Simulation summary

According to r2SCAN, USiS in P4/nmm (+2.4% biaxial strain in the (001) plane) (remark: doubtful) has an E(ε) − E(0) of 15.94 meV atom⁻¹ and a mean in-plane stress σ∥ (positive = tensile) of 5.186 GPa.